* ZnHg3CdSTe4 [Cm, #8]: MACE-MPA-0 (machine-learned potential) modulus of rigidity (Hill average) 14.87 GPa, aggregate Young's modulus Y (VRH) 39.33 GPa, max. Γ phonon freq. (computed cell) 242.8 cm-1, mixing enthalpy with respect to Cm Cd4ZnSTe4 and Cm Hg4ZnSTe4 -10.21 meV per atom, Hill-averaged Poisson ratio 0.322, polycrystalline longitudinal sound velocity 2.926 km s⁻¹
* zinc-blende MgSe, 1.5 GPa: PBEsol modulus of rigidity (Hill average) 14.17 GPa, aggregate Young's modulus Y (VRH) 39.10 GPa, elastic modulus C11 64.16 GPa, elastic modulus C12 49.21 GPa, elastic modulus C44 21.71 GPa
* Hg4STe3 [C2/m]: MACE-MPA-0 (machine-learned potential) modulus of rigidity (Hill average) 13.18 GPa, aggregate Young's modulus Y (VRH) 35.71 GPa, Hill-averaged Poisson ratio 0.355, polycrystalline longitudinal sound velocity 2.541 km s⁻¹, transverse acoustic velocity vT in polycrystalline form 1.205 km s⁻¹, Debye temperature from elastic constants 133.2 K
* GaAlIn2SbAs3 [Pmm2]: PET-OMAD-S (machine-learned potential) modulus of rigidity (Hill average) 26.91 GPa, aggregate Young's modulus Y (VRH) 69.46 GPa, Hill-averaged Poisson ratio 0.291, Vickers hardness (empirical model) 4.063 GPa, polycrystalline longitudinal sound velocity 4.186 km s⁻¹, transverse acoustic velocity vT in polycrystalline form 2.273 km s⁻¹
* Cu2AgKBr4 [I222, #23]: PET-OMat-S (machine-learned potential) modulus of rigidity (Hill average) 4.28 GPa, aggregate Young's modulus Y (VRH) 11.25 GPa, Hill-averaged Poisson ratio 0.314, polycrystalline longitudinal sound velocity 1.981 km s⁻¹, transverse acoustic velocity vT in polycrystalline form 1.031 km s⁻¹, Debye temperature from elastic constants 109.8 K
* Ni2Ti [Cmcm, #63]: MACE-MPA-0 (machine-learned potential) modulus of rigidity (Hill average) 55.63 GPa, aggregate Young's modulus Y (VRH) 149.2 GPa, max. Γ phonon freq. (computed cell) 237.5 cm-1, Hill-averaged Poisson ratio 0.341, polycrystalline longitudinal sound velocity 5.594 km s⁻¹, transverse acoustic velocity vT in polycrystalline form 2.748 km s⁻¹
* InNi6W [P4/mmm, #123]: PET-OMat-S (machine-learned potential) modulus of rigidity (Hill average) 76.90 GPa, aggregate Young's modulus Y (VRH) 202.8 GPa, elastic modulus C11 264.1 GPa, elastic modulus C12 151.7 GPa, elastic modulus C13 148.5 GPa, elastic modulus C33 250.2 GPa
* La4CS2 [Cmmm, #65]: SevenNet-l3i5 (machine-learned potential) modulus of rigidity (Hill average) 26.04 GPa, aggregate Young's modulus Y (VRH) 67.57 GPa, Hill-averaged Poisson ratio 0.298, polycrystalline longitudinal sound velocity 4.119 km s⁻¹, transverse acoustic velocity vT in polycrystalline form 2.211 km s⁻¹, Debye temperature from elastic constants 241.7 K
* InZn2Zr3 [P4/mmm, #123]: MACE-MPA-0 (machine-learned potential) modulus of rigidity (Hill average) 39.51 GPa, aggregate Young's modulus Y (VRH) 103.9 GPa, elastic modulus C11 127.0 GPa, elastic modulus C12 65.35 GPa, elastic modulus C13 84.88 GPa, elastic modulus C33 120.4 GPa
* NaPSe2 [R-3m, #166]: PET-OMat-S (machine-learned potential) modulus of rigidity (Hill average) 25.95 GPa, aggregate Young's modulus Y (VRH) 64.30 GPa, elastic modulus C11 92.02 GPa, elastic modulus C12 22.81 GPa, elastic modulus C13 21.89 GPa, elastic modulus C33 59.60 GPa
* PtNiTi2Ge2 [P-4m2, #115]: PET-OMAD-S (machine-learned potential) modulus of rigidity (Hill average) 73.77 GPa, aggregate Young's modulus Y (VRH) 190.5 GPa, max. Γ phonon freq. (computed cell) 310.3 cm-1, mixing enthalpy with respect to F-43m TiPtGe and F-43m TiNiGe 18.20 meV per atom, Hill-averaged Poisson ratio 0.291, polycrystalline longitudinal sound velocity 5.408 km s⁻¹
* GaInSb2 [P3m1, #156]: PET-OMAD-S (machine-learned potential) modulus of rigidity (Hill average) 21.16 GPa, aggregate Young's modulus Y (VRH) 54.66 GPa, elastic modulus C11 71.48 GPa, elastic modulus C12 31.98 GPa, elastic modulus C13 24.29 GPa, elastic modulus C33 89.88 GPa